{"compound": "Hg2ZnS3", "space_group": "C2", "system": "Au substituting for Hg, 1 in 8", "method": "r²SCAN", "lattice constant a [Å]": 6.338, "lattice constant b [Å]": 4.534, "lattice constant c [Å]": 9.376, "mean distance from the doped site to its 2 nearest neighbours [Å]": 2.365, "change in volume per atom [%]": -1.980}
{"compound": "LaRh6Ge3As", "space_group": "P-6m2, No. 187", "system": "point defect Al_Ge, 1 in 9", "method": "GGA-PBEsol", "density of states within about 0.4 eV of the Fermi level [states/eV per atom]": 0.394}
{"compound": "GaAl5 (11-20) surface", "space_group": "P-6m2, No. 187", "system": "7.1 Å film", "method": "GGA-PBEsol", "work function [eV]": 4.18}
{"compound": "Fr2KYBr6", "space_group": "Fm-3m, No. 225", "method": "r²SCAN", "mean electron effective mass [m_e]": 0.78}